Simulation summary

TaW(010) surface in #67, 9.2 Å film
functional: DFT (PBEsol)
surface energy γ: 3.03 J m⁻²

TiAl2 in Cmmm, (010) surface, 12.2 Å film
functional: r2SCAN meta-GGA
remark: doubtful: it includes the strain energy of another functional's geometry
surface energy γ: 1.71 J m⁻²

Sc3C2F(11-20) surface in #164, 5.0 Å film
functional: DFT (PBEsol)
surface energy γ: 2.38 J m⁻²

monoclinic lithium sulphate(100) surface, 8.1 Å film
functional: SCAN
remark: doubtful: it includes the strain energy of another functional's geometry
surface energy γ: 0.36 J m⁻²

HfTa3(010) surface in #65, 7.1 Å film
functional: PET-MAD-S 1.6 (machine-learned potential)
surface energy γ: 2.25 J m⁻²

Ta2O5 in Cmmm, (010) surface, 19.7 Å film
functional: MACE-MPA-0 (machine-learned potential)
surface energy γ: 0.69 J m⁻²

Hf in Fm-3m, (110) surface, 14.0 Å film
functional: DFT (PBE)
remark: doubtful: it includes the strain energy of another functional's geometry
surface energy γ: 1.90 J m⁻²

PdSn4(001) surface in #68, 6.4 Å film
functional: DFT (PBEsol)
surface energy γ: 0.76 J m⁻²

TiMo4(110) surface in #87, 10.0 Å film
functional: DFT-LDA
remark: doubtful: it includes the strain energy of another functional's geometry
surface energy γ: 3.71 J m⁻²

HfTiSi4(110) surface in #22, 8.4 Å film
functional: optB88-vdW
remark: doubtful: it includes the strain energy of another functional's geometry
surface energy γ: 2.27 J m⁻²

ZnTe in P63mc, (10-10) surface, 12.4 Å film
functional: DFT (PBEsol)
surface energy γ: 0.56 J m⁻²
experimental value: ZnTe (F-43m): surface energy 0.56 J/m² ((110) face, fracture energy, fracture experiments)

VCoSi(010) surface in #62, 5.3 Å film
functional: r2SCAN meta-GGA
remark: doubtful: it includes the strain energy of another functional's geometry
surface energy γ: 3.19 J m⁻²

FeAlF5(100) surface in #71, 5.4 Å film
functional: SevenNet-l3i5 (machine-learned potential)
surface energy γ: 0.68 J m⁻²

wurtzite zinc(II) oxide(10-10) surface, 11.2 Å film
functional: DFT-LDA
remark: doubtful: it includes the strain energy of another functional's geometry
surface energy γ: 1.26 J m⁻²

TiVO4(100) surface in #119, 5.7 Å film
functional: PET-OMat-S (machine-learned potential)
surface energy γ: 0.62 J m⁻²

hexagonal FeTe in P63/mmc, (11-20) surface, 4.0 Å film
functional: PET-OMat-S (machine-learned potential)
surface energy γ: 0.23 J m⁻²